HISS run on rutile (titanium dioxide), point defect Pd_Ti, net spin 1 μB at charge -1 and 2 μB at charge -2 (remark: depends on the cell's size) finished: offset ΔQ of the potential energy curve minima for charge states -1 and -2 = 1.77 amu^½ Å, maximum ionic displacement between the -1 and -2 charge states = 0.15 Å